Calculated properties

dissociative ionization of gaseous GeH2(OH)2 to GeH2(OH)⁺ + OH + 2e⁻ by electron impact / CCSD(T)//ωB97X-D3(BJ) (remark: not checked against measurements) / thermodynamic energy threshold E_thr at 0 K: 12.02 eV
the gas-phase dissociation Nb(NtBu)Br3⁻ → Nb(NtBu)Br2 + Br⁻ / ωB97M-V//ωB97X-D3(BJ) (remark: not checked against measurements) / dissociation energy at 0 K: 2.54 eV
wolfram (Im-3m, no. 229), under uniaxial tension along [211], all other stress components relaxed / RPBE (remark: the same calculation in r2SCAN missed its lab check) / ideal strength in tension (first peak of the true stress vs. strain curve): 28.4 GPa
the gas-phase dissociative ionization e⁻ + RuF(NH2) → Ru(NH2) + F⁺ + 2 e⁻ / ωB97M-V//ωB97X-D3(BJ) (remark: not checked against measurements) / thermodynamic energy threshold E_thr at 0 K: 22.37 eV
polar orthorhombic (Pca21) HfO2 with uncompensated vacancies on 3.12% of the O sites, (111) film at -2% biaxial strain, Hf32O62 cell, single domain, axis 1 the long one and 3 along the polarization as counted from fluorite / r2SCAN+rVV10 (remark: not checked against measurements) / piezoelectric tensor element e33: -2.08 C/m2 / piezoelectric tensor element e31: -1.12 C/m2 / piezoelectric tensor element e32: -1.52 C/m2 / piezoelectric tensor element e15: -0.09 C/m2 / piezoelectric tensor element e24: 0.70 C/m2
a-CaMgSi2O6, reaction Ca-O + H2O → Ca-OH + H-O of one molecule with one Ca-O bond, for one 2.27 Å Ca–O linkage taken as typical, its attacked Ca having 6 bonds to O and its outgoing O having 1 to Si and 2 to Ca, at 117° and 135° to the linkage / PBE0-D3(BJ) on r2SCAN+rVV10 geometries (remark: a learned potential made the glass; the attacked bond doesn't fully break) / calculated band gap Eg at Γ for the transition structure: 6.50 eV / calculated supercell band gap at Γ in the product state: 5.96 eV
reaction MoO2(acac)2* + O* → MoO2(acac)* + CH3C(O)2CHC(CH3)O* on Mo(110), acac: acetylacetonate / RPBE//rev-vdW-DF2 (remark: this method puts whole depositions too far uphill) / reaction energy with each species adsorbed separately: 0.94 eV
gallium monophosphide (P63mc, no. 186), IDB* inversion domain boundary on (11-20) / HSE06 on r2SCAN geometries (remark: not checked against measurements) / fault energy per unit area: 289 mJ/m²
a Si dangling bond (backed by three N) near the interface of Si3N4 on the polar faces of GaN, 5.1 Å into the amorphous Si3N4 from interface 2, the N face, (000-1), of GaN against Si3N4, total charge 0, reaction: among the atoms of Si-H + NH3, a step that breaks Si-H, Si-H and N-H and forms Si-H, Si-H and H-N / HISS (remark: one path at one site in one model; not checked against measurements) / E_rel of the initial state (ref. charge-neutral passivated site alone and free NH3): 0.72 eV / energy of the final configuration relative to an isolated uncharged passivated centre and one NH3 molecule in vacuum: 0.72 eV
the aqueous cleavage of the Ga-Sb bond of GaCl2(H2O)-SbH2 (a cluster model of GaSb) by water, 3 further explicit waters, in pure water, hydrolysis / LC-ωPBE-D3(BJ)/SMD//B3LYP-D4 (remark: this method missed its lab check; includes the metal's uptake of water; the metal may hold too few waters) / Gibbs free energy of the reactant complex relative to the separated reactants at 25 °C: -5.7 kJ mol⁻¹ / ΔG(TS1) vs. separated reactants (H transfer, 25 °C): 72.3 kJ mol⁻¹ / ΔG of INT relative to isolated reactants at 25 °C (bond uncleaved, no new non-water ligand on the metal): 38.6 kJ mol⁻¹ / Gibbs free energy of TS2 (Ga–Sb bond cleavage) relative to the separated reactants at 25 °C: 59.7 kJ mol⁻¹ / ΔG(separated reactants → product complex) at 25 °C: 2.4 kJ mol⁻¹
methylated amorphous SiO2 as a model for SiOCH, with 2.8 Si–CH3 nm⁻² and 1.4 OH nm⁻², reaction [C4H7O2]* + Ru(tmm)(CO)3 → [C4H7O2]Ru(tmm)(CO)2* + CO (Ru(tmm)(CO)3 = tricarbonyl(trimethylenemethane)ruthenium) at a full inhibitor layer of butanoic acid (bound by nPrCOOH + OH* → C4H7O2* + H2O; 0.7 per nm²), simulation cell cross-section 1.45 nm² / r2SCAN+rVV10 (remark: not checked against measurements; an unconfirmed saddle; one patch of a glass that a learned potential made; the slab may have a lower form) / ETS − E(separated reactants): 1.42 eV / Ea from the adsorbed state: 1.99 eV
Ir(cyclo[CCHCHCHCH]) adsorbed on Al/Ir-terminated IrAl(110) / rev-vdW-DF2 (remark: this method missed its lab check) / formation energy with Ir(s), CH4(g) and H2(g) as reference states: 6.22 eV
AlCl3 on clean MgO(100), undissociated, 0.71 molecules/nm² / r2SCAN+rVV10 (remark: not checked against measurements) / ΔE_ads relative to ½ Al2Cl6(g): -2.19 eV
amorphous In-Ga-Zn oxide (In:Ga:Zn = 5:1:3), Ga atom (bonded to 4 O; 2.94 Å from the defect) at an O vacancy (charge +2; the missing O was bonded to 2 In, 1 Ga and 1 Zn; nearest metals In at 2.3 Å, In at 2.3 Å, Zn at 2.5 Å, Ga at 2.9 Å and In at 3.3 Å) / DFT-r2SCAN (remark: such values missed their lab check; a learned potential made the glass; the structure isn't a minimum in HSE06; includes a lasting rearrangement of the glass; the sign means little, as η is near 1) / quadrupole interaction constant C_Q of the ⁷¹Ga nucleus: 21.9 MHz / asymmetry parameter η of the electric field gradient tensor: 1
hydroxylated α-Al2O3 substrate, (0001) face, bridging OH site density 15.3 nm⁻², reaction O-H* + Zr(NEtMe)4 → O-Zr(NEtMe)3* + HNEtMe (first ligand exchange), periodic surface cell, 1.37 nm² / HSE06-D3(BJ)//r2SCAN+rVV10 (remark: not checked against measurements) / reactant adsorption energy (negative if bound): -1.50 eV / reaction energy at the most stable site found, from separated reactants to separated products: -2.43 eV / product-complex energy relative to the separated reactants (products adsorbed, not yet desorbed): -1.05 eV
clean Ru(0001) surface, reaction Ru(tmm)(CO)3 → Ru(tmm)(CO)2* + CO* (Ru(tmm)(CO)3 = tricarbonyl(trimethylenemethane)ruthenium) at a full inhibitor layer of ethanol (bound by EtOH → C2H5O* + ½ H2; 5.7 per nm²), simulation cell cross-section 1.57 nm² / rev-vdW-DF2//r2SCAN+rVV10 (remark: not checked against measurements; the inhibitors move aside, over an unknown barrier) / final-state energy with products adsorbed, relative to reactants at infinite separation: -1.14 eV
sp²-hybridized amorphous BN, one Kr atom, bottleneck in one glass model, ring made of 6 B and 6 N atoms, centred 1.77 Å from the nearest unperturbed host atom, closest guest–host contact Kr–B at 2.45 Å, transition-state structure / r2SCAN+rVV10 (remark: the glass is a bond-switching model) / net charge on the Kr atom by Bader partitioning: 0.01 e / largest atomic displacement u_max (glass atoms only): 0.78 Å / glass strain energy: 2.00 eV
gaseous Ga(NH3)⁺, singlet, cation of: amminegallium / ωB97X-D3(BJ) / Hirshfeld charge on Ga: 0.67 e / partial charge carried by the NH₃ ligand in the Hirshfeld scheme: 0.33 e
Dy-doped m-ZrO2 (P21/c), 6.25 cat% Dy, with 1.56% compensating O vacancies, stress-free, Zr30Dy2O63 SQS supercell, one configuration / r2SCAN+rVV10 / average Bader charge of Dy: 2.20 e / average Bader charge of Zr: 2.68 e / average Bader charge of O: -1.34 e
beta-trisilicon tetranitride (P63/m, no. 176), point defect Pt_i / r2SCAN with HSE06 band edges (remark: a lower state may be missing; such peaks were too low in GaN) / peak photon energy emitted if electron capture by the +1 charge state is radiative: 2.48 eV
Si(100)-(2×1), with one H on each dimer atom, Ga atom (bonded to H and 3 Cl) of intact adsorbed GaCl3, coverage 0.85 per nm² / PBEsol ΔSCF on r2SCAN+rVV10 geometries (remark: its lab check passed, but had no case like this; its calibration, in a metal, may not carry over; at best metastable, as a reacted form is lower) / binding energy Eb of the gallium 2p3/2 level with respect to the vacuum level of the surface without adsorbates (calibrated to one measured line): 1123.00 eV
atomic N overlayer on the Co-Si co-terminated (110) face of CoSi2, cell cross-section 1.21 nm^2 / rev-vdW-DF2 (remark: the surface itself rearranges; at best metastable in rev-vdW-DF2; may be far too high, as forms that rebuild the surface were set aside) / Φ at 10.7 adsorbates per nm²: 5.26 eV / q_Bader per adsorbate (average, 10.7 nm⁻²): -2.01 e
gaseous HfCp2(NH2)2⁺, doublet, cation of: diamidobis(cyclopentadienyl)hafnium / ωB97X-D3(BJ) / shortest center-to-ligand Hf-C distance: 2.474 Å / longest Hf–C distance from the central atom to a ligand: 2.490 Å / central atom–ligand distance d(Hf–N): 2.129 Å / Cg–Hf–Cg angle (Cg = Cp ring centroid): 135 deg / narrowest Cp-Hf-N angle: 107 deg / θ_max(Cp–Hf–N): 108 deg
Ru substituting for Al at the asymmetric 35.4° grain boundary (1 -4 1)/(-11 -4 5) (Σ27) in CsCl-type RuAl, lowest arrangement found, 7.06 antisite atoms per nm² / LAK + Landauer transport (remark: the same calculation in r2SCAN missed its lab check on pure metals' clean boundaries; without spin, though a magnetic state lies lower) / resistance–area product (RA): 2.06 fΩ m² / average reflection probability R for electrons incident from the (1 -4 1) grain: 72.7 % / average reflection probability R for electrons incident from the (-11 -4 5) grain: 73.7 % / area-normalized Landauer conductance: 0.3554 ×10¹⁵ S/m²
monoclinic ZrO2 (P21/c), Mg on Zr's site, charge -1, spin 1/2, about C1 symmetry, nucleus: O with 3 Zr at 2.05 to 2.20 Å, 2.71 Å from the atom with the most spin / DFT-HSE06 (remark: this charge is never the stable one) / isotropic ¹⁷O HFCC: -10.6 MHz / ¹⁷O anisotropic HFCC A_aniso (A∥ = A_iso + 2A_aniso): -8.33 MHz / net unpaired spin inside the atomic Voronoi polyhedron: 0.046 electrons / s contribution to the site's PAW-sphere spin magnetisation: 0.002 electrons / spin-up minus spin-down p occupation in the atom's PAW sphere: 0.043 electrons
freestanding (101)-oriented rutile TiO2 (P42/mnm) film 6 cation layers thick, 2×1 cell, with 1 × (O replaced by 2 F) on each face per 50 Å² cell / one-shot HSE06 on r2SCAN+rVV10 orbitals and geometries (remark: not checked against measurements) / surface energy σ (mean of both faces, relative to the crystal and free HF and H2O at 0 K): 0.48 J m-2 / E(products) − E(reactants) per O replaced by 2 F when the clean slab reacts with HF and liberates H2O: -1.942 eV / Δ(E_vac − E_VBM) relative to the bare film (bulk VBM, mean of the two faces): 0.76 eV
ThCr2Si2-type YIr2Si2 / DFT-PBEsol (remark: not checked against measurements) / AFS (sum of spin-up and spin-down): 19.1 Å⁻² / average Fermi velocity: 6.48 ×10⁵ m/s / g(EF), electronic density of states per atom at the Fermi level: 0.405 states/(eV atom)
rutile-phase TiO2 containing 2 Y and 1 W in place of Ti atoms per 8 formula units, minimum-energy arrangement among those tried, cell and ions relaxed to zero stress, Imm2, a ≤ b along the undistorted rutile axes, single-domain state, fixed cell, 0 K / DFT-PBEsol (remark: the same calculation in r2SCAN+rVV10 missed its lab check; the cell is polar, so this may be a frozen ferroelectric's response; undoped rutile TiO2 comes out much too soft) / b-axis large-signal dielectric constant κ for a ±1 MV/cm field swing: 54.5 / change in b-axis polarization from 0 to 1 MV/cm, for the stiffer sign of the field: 4.69 μC/cm² / Wst (1 MV/cm, E ∥ b, stiffer sense): 2.25 J/cm³ / field-induced polarization at 1 MV/cm along b in the softer sense: 4.79 μC/cm² / stored energy density ∫E dP from 0 to 1 MV/cm along b, on the softer side of the P–E curve: 2.32 J/cm³
hexagonal gallium mononitride, point defect Ti_Ga, ground-state structure at each charge state q / DFT-HSE06 (remark: not checked against measurements) / trap level Et − Ev (0/+1): 2.96 eV / shift per unit pressure of the (+1/0) defect level measured from the valence band edge, ET − EV: 10 meV/GPa / pressure coefficient of the energy separation from the (+1/0) level up to the CBM: 28 meV/GPa
(Zn, W)-codoped w-AlN with Zn on 12.5% and W on 4.17% of cation sites, zero stress, single Al40Zn6W2N48 SQS, monodomain state / DFT-HSE06 (remark: not checked against measurements) / elastic stiffness constant C11: 362 GPa / elastic stiffness constant C12: 136 GPa / elastic stiffness constant C13: 109 GPa / elastic stiffness constant C33: 320 GPa / elastic stiffness constant C44: 105 GPa
rutile germanium(IV) oxide, point defect Mg_i / HSE06 + a hydrogenic model with r2SCAN's band mass (remark: a lower state may be missing; the host's gap may be too narrow; this method missed its lab check) / trap level Et − Ev (+1/+2): 3.72 eV / trap depth Ec − Et (+1/+2): 0.09 eV / trap level Et − Ev (0/+1): 3.78 eV / trap depth Ec − Et (0/+1): 0.02 eV
ZrCl4 adsorbed at aminated monoclinic HfO2(001) (bridging NH2: 3.8 nm⁻², bridging OH: 3.8 nm⁻²), undissociated, 0.95 molecules/nm² / r2SCAN+rVV10 (remark: the surface is metastable, as it has a lower form) / shortest Cl_ads–Hf_surf bond distance: 2.89 Å / shortest Zr_ads–N_surf bond distance: 2.67 Å / shortest Zr_ads–O_surf bond distance: 2.06 Å / smallest H-acceptor separation among surface-donated N-H···Cl hydrogen bonds: 2.32 Å / largest change in d(Zr–Cl) from the free to the adsorbed molecule: 0.180 Å